Formula & Space group & System & Method & Remark & Result & measured \\
\hline
Nd3GaO6 & Cmc21 & - & r²SCAN & - & E_form -3.3 eV atom⁻¹ & - \\
Ta6Nb3Te2S3 & P21/m & (001) surface & r²SCAN & - & work function φ 3.7 eV & - \\
NaNdO2 & R-3m & - & the study of doping limits (r2SCAN, against HSE06's band edges) & - & lowest Fermi level attainable by p-type doping, referenced to the VBM 1.41 eV; n-type doping limit below the conduction band minimum 1.39 eV & - \\
Be15NiO16 & P1 & - & r²SCAN & the magnetic order is undecided & net magnetic moment μ 0.1 μB/atom & - \\
Ni2NbSn & Fm-3m & (111) surface, no spin & r²SCAN & - & surface energy per unit area 1.5 J/m2 & - \\
BiSc3S6 & P21/m & (30-1) surface & r2SCAN+rVV10 & - & surface energy per unit area 0.6 J/m2 & - \\
Magnéli phase V7O13 & - & (103) surface & r²SCAN & - & work function φ 5.1 eV & - \\
B2 FeRh & Pm-3m & - & r²SCAN & - & largest atomic magnetic moment 3.43 Bohr magnetons; μ_0M_s 1.91 T; magnitude of the spin polarisation of the Fermi-level density of states 83 %; energy of the lowest non-ferromagnetic order relative to the ferromagnetic state 56 meV per magnetic atom & ordered moment = 3.3 μB (CsCl type, for Fe, antiferromagnetic phase, neutron diffraction), saturation moment per atom = 1.85 μB (CsCl-type, polycrystal, 52.0 at.% Rh; high-temperature ferromagnetic phase, extrapolated to 0 K, magnetization) \\
chalcopyrite CdGeP2 & - & no spin & r2SCANh & - & E_form -0.2 eV atom⁻¹ & CdGeP2 (I-42d): formation enthalpy = -97.2 kJ/mol \\
ordered Mg0.8Zn0.2O & C2/m & - & HSE06 & - & calculated smallest valence-to-conduction band separation at the same k-point 5.83 eV & - \\
lanthanum iron garnet (La3Fe5O12) & - & - & r2SCAN+U & - & E_form -2.5 eV atom⁻¹ & - \\
olivine-type LiInGeO4 & - & - & r²SCAN & - & shear modulus G 57 GPa; elastic modulus (E) 144 GPa & - \\
Ca5B3N6 & Im-3m & - & r²SCAN & - & net magnetic moment μ 0.0 μB/atom & - \\
Ga2GeTe & I-42d & - & r²SCAN & - & net magnetic moment μ 0.0 μB/atom & - \\
YAl3Ge3 & R-3 & - & r2SCAN+rVV10 & - & crystallographic density D_x 4.24 g/cm³; energy above the lowest-energy combination of other phases 4 meV per atom; cohesive energy per atom 4.31 eV atom⁻¹; DOS at E_F 0.12 per eV per atom & - \\
ZrMoAl6 & P4/mmm & (113) surface & r²SCAN & - & work function φ 4.2 eV & - \\
ScIrCu & Imma & - & r²SCAN & - & bulk modulus K 178 GPa & - \\
MgCdGe2P4 & I-4 & (116) surface & r2SCAN+rVV10 & - & surface energy per unit area 1.0 J/m2 & - \\
ThNI & R-3m & - & r2SCAN+D4 & - & crystallographic density D_x 7.77 g/cm³; energy above the lowest-energy combination of other phases 97 meV per atom & - \\
Ca5Ga2As6 & Pbam & - & r²SCAN & - & shear modulus G 37 GPa; elastic modulus (E) 91 GPa & - \\
HfNb2Mo & Immm & (101) surface & r²SCAN & - & work function φ 3.7 eV & - \\
Y2ZrPd3Al3 & Amm2 & - & r2SCAN+rVV10 & - & volume 19 Å3/atom & - \\
RbBaPO4 & Pnma & - & r²SCAN & - & shear modulus G 30 GPa; elastic modulus (E) 77 GPa & - \\
LuSc2N3 & P-3m1 & - & HSE06 & - & E_form -2.0 eV atom⁻¹ & - \\